According to DFT-r2SCAN, the (001) surface of CaMn2P2 (space group I4/mmm) (ending in half a plane of Ca over P, from the bulk band edges) has a VBM depth below vacuum of 1.92 eV.
According to DFT-HSE06, the Si self-interstitial in YSi₃N₅ (space group #19) has a (4+/2+) charge transition level above the VBM of 1.91 eV, a (4+/2+) charge transition level below the CBM of 3.23 eV, a (2+/1+) charge transition level above the VBM of 2.49 eV, a (2+/1+) charge transition level below the CBM of 2.66 eV, a (1+/0) charge transition level above the VBM of 3.14 eV and a (1+/0) charge transition level below the CBM of 2.01 eV.